gaseous ReOF5⁻, doublet, anion of: pentafluorooxorhenium by ωB97X-D3(BJ) → lowest Hirshfeld spin population on a single F atom 0.00, maximum Hirshfeld N$_{α}$ − N$_{β}$ on one F atom 0.07
bare Cu(111), one impact of a neutral 5 eV Cl atom, incident along the normal, aimed at a point 0.1 Å from the highest Cu atom, on a line that passes 0.10 Å from Cu at the top and 1.36 Å from Cu 2.1 Å below the top, slab at 0 K by r2SCAN+rVV10 on r2SCAN geometries (remark: not checked against measurements; one trajectory, not a mean) → lasting energy change (of the relaxed slab holding the Cl and whatever left it, at rest, over the untouched slab and the free projectile) -3.67 eV
interstitial H in amorphous In-Ga oxide (In:Ga = 1:1), 180-atom sample no. 7 by HSE06 + transition-state theory with r2SCAN prefactors (remark: a learned potential made the glass; the activation energy is too high, to judge by measurements) → log₁₀(D / cm² s⁻¹) in charge state +1 at 100 °C -23.1, log₁₀(D / cm² s⁻¹) in charge state +1 at 200 °C -18.4, log₁₀(D / cm² s⁻¹) in charge state +1 at 300 °C -15.4, log₁₀(D / cm² s⁻¹) in charge state +1 at 400 °C -13.2
gaseous Mn(CF3)(CO)5 by PBE0-D3(BJ) → dipole moment 3.13 D, HOMO energy, E$_{HOMO}$ -8.33 eV, computed E$_{LUMO}$ − E$_{HOMO}$ 6.67 eV, E$_{ZPE}$ 152.1 kJ mol⁻¹, absolute entropy at 298 K (standard state) 530 J/(mol K), harmonic IR peak position of the most intense band 2150 cm⁻¹
Ta(NtBu)(NEt2)3 adsorbed on W(110), with half a layer of O in threefold hollows (2×1), coverage 0.59 × 10¹⁴ cm⁻², molecular state by r2SCAN+rVV10 → E$_{def}$,surf 0.80 eV, deformation energy of the adsorbate 2.54 eV, interaction energy of the deformed adsorbate and surface -5.12 eV, nonlocal correlation contribution to the adsorption energy (dispersion) -1.81 eV
pristine (010) facet of Pnma NiSi (smallest lattice constant b), C atom (bonded to O and S, and to Si of the surface) of intact adsorbed COS, at a coverage of 0.89/nm² by RPBE ΔSCF on r2SCAN+rVV10 geometries (remark: its lab check passed, but had no case like this; the thin slab distorts; the surface is metastable, as it has a lower form) → carbon 1s electron binding energy below the Fermi level after calibration against a single experimental peak 284.84 eV
monoclinic gallia, C interstitial, lowest-energy structure taken separately for each charge by DFT-r2SCAN (remark: not checked against measurements) → ε(+4/+2) − E$_{v}$ 1.32 eV, shift per unit pressure of the (+4/+2) defect level measured from the valence band edge, E$_{T}$ − E$_{V}$ -7 meV/GPa, d(E$_{C}$ − E$_{T}$)/dp, +4/+2 level 52 meV/GPa
elemental silicon, Be interstitial, net magnetization 0 μB (q = +2), 1 μB (q = +1) by DFT-HSE06 (remark: one vibration describes it poorly; such values missed their lab check) → Huang–Rhys factor for lattice relaxation after the charge-state change +1 → +2, evaluated in charge state +2 4.6, effective vibrational quantum ħΩ at charge +2 along the generalized coordinate Q between charge states +2 and +1 27 meV, Huang–Rhys factor for lattice relaxation after the charge-state change +2 → +1, evaluated in charge state +1 1.6, effective vibrational quantum ħΩ at charge +1 along the generalized coordinate Q between charge states +2 and +1 20 meV, luminescence band width at 0 K for capture of a hole by the defect with charge +1 0.02 eV